Simulation summary

We ran revPBE on a 2D sheet of ordered Bi2Te1.5S1.5 (remark: doubtful: it includes the strain energy of another functional's geometry) and found that its energy of mixing from Bi2Te3 and Bi2S3 as such sheets is 41.91 meV/atom.

When a sheet of Bi4TeS5 is calculated with DFT-PBE, the energy of mixing from Bi2Te3 and Bi2S3 as such sheets is 46.99 meV/atom.